PBEsol+D3(BJ) predicts that orthorhombic CIN in Pmmn (at 1.5 GPa) has a me* of 0.79 m_0.
LDA predicts that hexagonal LiInO2 in P63/mmc (on the lattice of YLiO2) has a me* of 0.30 m_0.
r²SCAN gives trigonal RaAs2O6 in P-31m a me* of 0.41 m_0.
GGA-PBEsol predicts that tetragonal Li2CN2 in I4/mmm has a me* of 0.74 m_0.